Computed values

DFT (PBEsol) predicts that Al2LaCu3O6 (space group C2/m) has a bulk modulus of 145 GPa.
DFT (PBEsol) predicts that ordered Sn0.5Si0.5O2 (space group I-4) has a calculated band gap of 3.29 eV.